formula, space group, functional, result
WMoO6, P4mm, PET-MAD-S 1.6 (machine-learned potential), cell volume per atom 14.1 Å3/atom
orthorhombic Sc4Fe4Ge7, No. 69, PBE, net spin moment 0.17 μB/atom